| formula | symmetry | case | functional | result |
|---|---|---|---|---|
| rhombohedral cadmium metastannate | - | +1% uniaxial deformation along [11-20] | LDA | ΔE vs. the undeformed cell 0.708 meV per atom; σ (uniaxial, tension positive) 1.796 GPa |
| FrRb2NbTe4 | I-42m | - | r²SCAN | electron effective mass m* 0.83 mₑ |
| Hf2NiSi2 (hafnium nickel silicide) | C2/m | - | AM05 | theoretical energy gap 0.00 eV |
| NbC | P-6m2 | -0.8% uniaxial strain along [0001] | SevenNet-0 (machine-learned potential) | ΔE vs. the undeformed cell 1.116 meV per atom; σ (uniaxial, tension positive) -3.751 GPa |